Benchmark for NdFe12B6 (R-3m)

### Lattice constant a
| source | value | notes |
|---|---|---|
| lab | 9.605 Å | SrNi12B6 type |
| lab | 9.61 Å | rhombohedral |
| GGA-PBE | 9.588 Å | calculated |

### Lattice constant c
| source | value | notes |
|---|---|---|
| lab | 7.545 Å | SrNi12B6 type, metastable hexagonal phase |
| lab | 7.549 Å | SrNi12B6 type, 298 K, metastable, impurity phase present |
| lab | 7.541 Å | SrNi12B6 type, metastable |
| lab | 7.54 Å | rhombohedral |
| GGA-PBE | 7.455 Å | calculated |